Simulation summary

Calculations on dicesium tin hexaiodide double perovskite with r²SCANh yield a calculated E<sub>g</sub>^dir of 1.03 eV. Calculations on trippkeite (copper(II) metaarsenite) with vdW-DF2 yield a calculated E<sub>g</sub>^dir of 1.05 eV. Calculations on rock-salt rubidium chloride (at the r2SCAN+rVV10 geometry) with evGW0 yield a calculated E<sub>g</sub>^dir of 8.68 eV. As measured, it has a band gap of 8.2 eV (NaCl type). Calculations on monoclinic Ga2S3 in Cc with r²SCANh yield a calculated E<sub>g</sub>^dir of 3.00 eV. In experiments on it, the optical gap is 3.44 eV (α, monoclinic).